compound & space group & method & density of electronic states g(E) within roughly 0.2 eV on either side of the Fermi level [states/eV per atom] & average Fermi velocity [10⁵ m/s] \\
\hline
Co2 Cu1 Mo1 & #139 & HSE12s & 0.441 & 4.903 \\